Computed values

Sn$_6$SiO$_8$ (F$\bar{4}$3m) by HISS => Poisson's ratio (Hill average) 0.277, longitudinal speed of sound in a polycrystal 3.865 km/s, transverse speed of sound in a polycrystal 2.147 km/s, elastic Debye temperature 269.9 K
Heusler TaRu$_2$Al (Fm$\bar{3}$m) by PBEsol => Poisson's ratio (Hill average) 0.271, longitudinal speed of sound in a polycrystal 6.171 km/s, transverse speed of sound in a polycrystal 3.459 km/s, elastic Debye temperature 471.6 K